{"formula": "defective monoclinic Hf0.5Zr0.5O2 (P21/c) containing non-charge-compensated O vacancies, 3.12% of O sites", "case": "lattice-matched to the polar phase's (111) plane under +2% biaxial strain, own minimum-energy orientation, cation disorder from a single Hf16Zr16O62 SQS", "xc": "r2SCAN+rVV10", "remark": "not checked against measurements", "ΔE vs. polar Pca21 film [meV per formula unit]": -11.7}
{"formula": "amorphous In-Zn oxide (In:Zn = 5:1)", "case": "H atom (of a hydroxyl; nearest O at 0.970 and 2.86 Å; its O has In at 2.17 Å (which has 5 O), In at 2.30 Å (5 O), In at 2.36 Å (5 O)) at two interstitial H from a split H2 (charge 0; as one H on metal and a hydroxyl; the metals nearest to either H are In at 1.8 Å, Zn at 2.3 Å, Zn at 2.4 Å, In at 2.8 Å and In at 2.8 Å)", "xc": "HSE06 on r2SCAN geometries", "remark": "such values missed their lab check, which had only other elements; a learned potential made the glass", "nuclear quadrupole coupling constant C_Q of ²H [MHz]": 0.291, "electric field gradient asymmetry parameter": 0.00}
{"formula": "a free-standing (-111) film of 6 cation layers cut from monoclinic (P21/c) HfO2", "case": "bare, doped with 1 Ce for Hf per 44 Å² cell, dopants in the middle layers", "xc": "r2SCAN+rVV10", "remark": "not checked against measurements", "mean doping-induced bond-vector change in cation layer 1 from the surface, averaged over both faces [Å]": 0.01, "mean doping-induced bond-vector change in cation layer 2 from the surface, averaged over both faces [Å]": 0.02, "mean doping-induced bond-vector change in cation layer 3 from the surface, averaged over both faces [Å]": 0.07}
{"formula": "H-free amorphous silicon oxycarbide with 9 at.% C (Si42C10O64 model)", "case": "reaction Si-C + CH3OH → Si-OCH3 + H-C of one molecule with one Si-C bond, single typical site, bond length 1.92 Å, target Si coordination: 2 O and 2 C, leaving C coordination: 4 Si, angles to the bond at C: 100°, 110°, 113°", "xc": "PBE0-D3(BJ) on r2SCAN+rVV10 geometries", "remark": "not checked against measurements; the glass is a bond-switching model", "initial-state energy (molecule next to the bond) referenced to the free gas and the bare glass [eV]": -0.57}
{"formula": "hexagonal niobium nitride NbN", "sg": "P-6m2", "case": "solute Ag atoms, chemical potentials bounded by the elemental phases or spontaneous vacancy formation, competing compounds not considered", "xc": "RPBE on r2SCAN geometries", "remark": "not checked against measurements; a lower, disordered structure isn't counted; this route is in doubt", "activation energy for interstitial diffusion at equilibrium under Nb-rich conditions, referenced to the most stable site [eV]": 9.47, "activation energy for interstitial diffusion at equilibrium under N-rich conditions, referenced to the most stable site [eV]": 11.38}
{"formula": "an O vacancy near the interface of orthorhombic HfO2(100) on amorphous SiO2", "case": "4.5 Å into the orthorhombic HfO2 from interface 2, at a site bonded to 3 Hf", "xc": "HISS", "remark": "one site in one model; a metastable level in HSE06; the same calculation in HSE06 missed its lab check", "CTL (0/-1) relative to the o-HfO2 VBM [eV]": 6.11, "CTL (-1/-2) relative to the o-HfO2 VBM [eV]": 6.13}
{"formula": "O vacancy near an interface of the Hf0.5Zr0.5O2/SiO2/Si(001) stack", "case": "3.6 Å into the amorphous Hf0.5Zr0.5O2 from interface 2, the first interface of SiO2 with Hf0.5Zr0.5O2, at a site bonded to 1 Hf + 3 Zr, Fermi level at the VBM of Si, against O2 molecules", "xc": "HISS", "remark": "one site in one model; a nearby site is lower; a lower state of another sort isn't counted; not checked against measurements", "E_f (q = +1) [eV]": 4.62}
{"formula": "gaseous SiMe2Br2", "case": "name: dibromodimethylsilane", "xc": "binary-encounter-Bethe (BEB) theory on G0W0 levels//ωB97X-D3(BJ)", "remark": "not checked against measurements", "electron-impact ionisation rate coefficient for Maxwellian electrons at kT = 2 eV [m³/s]": 4.5e-16, "electron-impact ionisation rate coefficient for Maxwellian electrons at kT = 3 eV [m³/s]": 4e-15, "electron-impact ionisation rate coefficient for Maxwellian electrons at kT = 5 eV [m³/s]": 2.7e-14, "electron-impact ionisation rate coefficient for Maxwellian electrons at kT = 10 eV [m³/s]": 1.4e-13}